First-principles data

| formula | space group | theory | remark | result |
|---|---|---|---|---|
| NbO4Pr | C2/c | DFT (PBEsol) | - | ρ 6.16 g cm⁻³ |
| ZrMnBe | Cmcm | DFT (r2SCAN) | - | maximum local moment m_max 3.09 Bohr magnetons; magnetisation μ0M 0.00 T; absolute DOS spin polarization at EF 0.0 %; ferromagnetic stabilization energy relative to the lowest competing magnetic order -28 meV per magnetic atom |
| AgBaO5PdRu | Pmmm | DFT (r2SCAN) | - | volume 13.5 Å³/atom |
| CdCl3In | Pnma | G0W0 from r2SCAN | - | offset of the lowest direct bandgap above the fundamental bandgap in one-shot GW before excitonic corrections 0.21 eV |
| B6CrScV | Pmma | DFT (PBE) | - | calculated band gap 0.00 eV |
| Eu3Ge5 | P-62m | r2SCAN+rVV10 | - | shear modulus G 41 GPa; elastic modulus 97 GPa |
| perovskite-type NbO3Rb | Amm2 | DFT (PBE) | - | total magnetic moment per atom 0.00 μB/atom |
| Li5Ni13O18 | C2/m | r2SCAN+U | - | total magnetic moment per atom 0.08 μB/atom |
| C2CuLiN2 | R-3m | DFT (r2SCAN) | - | ρ 2.53 g cm⁻³; decomposition energy (negative if stable) 264 meV atom⁻¹; cohesive energy (E_coh) 5.10 eV per atom |
| Re2Rh2Tc | R3m | DFT (r2SCAN) | - | total magnetic moment per atom 0.00 μB/atom |
| Al2LiSc3 | P-3m1 | DFT (r2SCAN) | - | ρ 2.73 g cm⁻³; decomposition energy (negative if stable) 20 meV atom⁻¹; cohesive energy (E_coh) 3.80 eV per atom; density of states at the Fermi level 0.76 per eV per atom |
| TmCo3B2 | P6/mmm | DFT (r2SCAN) | 4f moments left out | total magnetic moment per atom 0.05 μB/atom |
| BiGaO3 | Pcca | hybrid DFT (HSE06) | - | calculated band gap 3.10 eV |
| As3BaCd3K | P4/nmm | DFT (r2SCAN) | - | ρ 5.70 g cm⁻³; decomposition energy (negative if stable) 48 meV atom⁻¹; cohesive energy (E_coh) 2.50 eV per atom |
| CrMn2Te4V | C2/c | DFT (r2SCAN) | the magnetic order is undecided | maximum local moment m_max 4.42 Bohr magnetons; magnetisation μ0M 0.06 T; absolute DOS spin polarization at EF 100 %; ferromagnetic stabilization energy relative to the lowest competing magnetic order -77 meV per magnetic atom |
| CaInMg | P-62m | DFT (PBE) | - | total magnetic moment per atom 0.00 μB/atom |
| H2KO4P | Cc | DFT (r2SCAN) | - | total magnetic moment per atom 0.00 μB/atom |
| F6PbTh | C2 | r2SCAN+rVV10 | - | volume 13.8 Å³/atom |
| Co3HPd | Pm-3m | DFT (r2SCAN) | - | E_f 0.10 eV per atom |
| BaPd2Zn3 | Cmcm | DFT (r2SCAN) | - | E_f -0.53 eV per atom |
| PdRhSe4 | P2/m | DFT (r2SCAN) | - | E_f -0.40 eV per atom |
| ErO4V | I41/amd | DFT (r2SCAN) | - | E_f -3.32 eV per atom |
| PdAlS2 | P21/m | DFT (r2SCAN) | - | total magnetic moment per atom 0.00 μB/atom |
| Th6Mn23-type Fe23Zr6 | - | DFT (r2SCAN) | - | total magnetic moment per atom 1.74 μB/atom |